{"formula": "Al5Rh6Mn(010)", "sg": "#65", "case": "d_slab = 6.3 Å", "xc": "HSE", "mean density of states in a window of roughly ±0.2 eV centred on EF [states/eV per atom]": 0.251, "largest on-site spin moment [Bohr magnetons]": 4.170}